{"formula": "substitutional silicon (Si_Hf) near the interface in an amorphous HfO₂-on-In₃GaZn₂O₈ stack, both layers amorphous", "case": "d = 1.5 Å from interface 1 into a-HfO₂, local coordination 6 × O", "xc": "r2SCAN", "remark": "one site in one model; shallow levels aren't counted", "q for E_VBM ≤ E_F ≤ E_CBM in a-In₃GaZn₂O₈ [e]": 0.00}